When RbAgGa₂Br₈ (space group P3̄, no. 147) is calculated with r2SCAN+rVV10, the field gradient Vzz (Rb) is 0.24 ×10²¹ V/m², the field gradient's asymmetry (Rb) is 0.00, the quadrupole coupling size (Rb) is 0.764 MHz, the highest NQR line (Rb) is 0.382 MHz, the field gradient Vzz (Ag) is -1.09 ×10²¹ V/m² and the field gradient's asymmetry (Ag) is 0.00. We ran r2SCAN+rVV10 on the 119Sn Mössbauer effect in Ba₃Sn₄Bi₄ (space group Immm, no. 71) and found that its isomer shift against CaSnO3 or SnO2 (Sn) is 2.57 mm/s, its quadrupole splitting (Sn) is 0.51 mm/s, its field gradient Vzz (Sn) is -6.06 ×10²¹ V/m² and its field gradient's asymmetry (Sn) is 0.34. When Mn2Nb3VO12 (space group Pc) is calculated with r2SCAN+U, the electron mass (at 2° from [10−1]) is 4.3 m_e and the electron mass (at 10° from [101]) is 14 m_e. When Rb₂Au₂ZrTe₄ (space group C222, no. 21) is calculated with r2SCAN+rVV10, the nearest neighbours (Au–Te) is 2.77 Å, the nearest neighbours (Zr–Te) is 2.77 Å and the nearest neighbours (Rb–Te) is 3.78 Å. We ran r2SCAN on Sr₃YPt₈ (space group R3m, no. 160) and found that its interband ε2 (0.5 eV) is 34, its interband ε2 (0.75 eV) is 26, its interband ε2 (1 eV) is 26, its interband ε2 (1.25 eV) is 25, its interband ε2 (1.5 eV) is 33 and its interband ε2 (2 eV) is 21. We ran r2SCAN on La₂MnNi₃As₄ (space group P4̄m2, no. 115) and found that its net magnetic moment is 0.0 μB per atom. We ran r2SCAN on CsK₂InO₃ (space group C2/m, no. 12) and found that its mean electron effective mass is 0.45 electron masses. When BiMgIrO₆ (space group P3̄1c, no. 163) is calculated with r2SCAN, the sizes of spin moments (with spin-orbit coupling, Ir) is 0.73 μB. We ran r2SCAN on Sc₂AgIn (space group P4/mmm, no. 123) and found that its plasma frequency is 3.77 eV, its rms Fermi velocity is 4.00 ×10⁵ m/s, its resistivity times mean free path is 15.0 ×10⁻¹⁶ Ω m², its lowest plasma frequency is 3.56 eV, its highest plasma frequency is 3.88 eV and its resistivity times mean free path along best axis is 14.6 ×10⁻¹⁶ Ω m². When K2TlScF6 (space group R-3) is calculated with r2SCAN, the field gradient Vzz (Sc) is -0.39 ×10²¹ V/m², the field gradient's asymmetry (Sc) is 0.00, the quadrupole coupling size (Sc) is 2.07 MHz, the highest NQR line (Sc) is 0.444 MHz, the field gradient Vzz (F) is 2.41 ×10²¹ V/m² and the field gradient's asymmetry (F) is 0.14. When Tl₂ReI₄Cl₂ (space group C2/m, no. 12) is calculated with r2SCAN+rVV10, the nearest neighbours (Re–Cl) is 2.34 Å, the nearest neighbours (Re–I) is 2.73 Å and the nearest neighbours (Tl–Cl) is 3.18 Å. We ran HSE06 on CsMg₄Sb₃ (space group P4/mmm, no. 123) and found that its computed band gap is 1.4 eV.